First-principles data

With DFT-r2SCAN, we obtain for ZrNiAg [P4/nmm] a CIELAB lightness L* of 77, a CIELAB a* of -1, a CIELAB yellow-blue coordinate b* of -2 and a CIELAB chroma C* of 3.